ordered Mg0.5Cd0.25Zn0.25Te (Cm), -1% uniaxial strain along [001]; HLE17; me* 0.19 m0
LaY2In3Se6 (C2/c); DFT-PBEsol (remark: doubtful); me* 0.68 m0